When the reaction O-H* + HfCl4 → O-HfCl3* + HCl at a full inhibitor layer of hexafluoroacetylacetone (enol) (bound by Hhfac + OH* → C5HO2F6* + H2O; 2.5 per nm²), less one molecule per cell, on amorphous HfO2 with 6.7 OH/nm² (simulation cell cross-section 1.19 nm²) is calculated with r²SCAN+rVV10 (remark: one patch of a glass that a learned potential made; the reference layer relaxed to a lower form), the length of the reacting H–Cl bond in the transition-state structure is 1.30 angstrom, the length of the reacting Hf–O bond in the transition-state structure is 1.95 angstrom, the shortest of the 3 reacting O–H distances at the transition state is 0.97 angstrom, the longest reacting O–H distance at the TS (of 3) is 2.22 angstrom and the length of the reacting Hf–Cl bond in the transition-state structure is 3.02 angstrom. When the reaction O-H* + MoO2Cl2 → O-MoO2Cl* + HCl at a full inhibitor layer of phenol (bound by phenol + OH* → C6H5O* + H2O; 4.1 per nm²), less one molecule per cell, on amorphous SiO2 with 4.1 OH per nm² (1.45 nm² cell) is calculated with r²SCAN+rVV10 (remark: one patch of a glass that a learned potential made; the slab has a lower form), the length of the reacting H–Cl bond in the transition-state structure is 1.38 angstrom, the length of the reacting Mo–O bond in the transition-state structure is 2.06 angstrom, the length of the reacting O–H bond in the transition-state structure is 1.48 angstrom and the length of the reacting Mo–Cl bond in the transition-state structure is 2.66 angstrom. When the reaction O-H* + MoCl5 → O-MoCl4* + HCl at a full inhibitor layer of 1,2-ethanedithiol (bound by ethanedithiol + OH* → C2H5S2* + H2O; 2.7 per nm²) on amorphous Al2O3 with 7.2 OH per nm² (1.11 nm² cell) is calculated with r²SCAN+rVV10 (remark: an unconfirmed saddle; one patch of a glass that a learned potential made; the slab has a lower form), the length of the reacting H–Cl bond in the transition-state structure is 1.45 angstrom, the length of the reacting Mo–O bond in the transition-state structure is 1.92 angstrom, the length of the reacting O–H bond in the transition-state structure is 1.38 angstrom and the length of the reacting Mo–Cl bond in the transition-state structure is 2.59 angstrom.